{"compound": "Bi6FeNb3O18", "space_group": "No. 1", "method": "DFT (r2SCAN)", "atomic volume [Å^3/atom]": 13.7}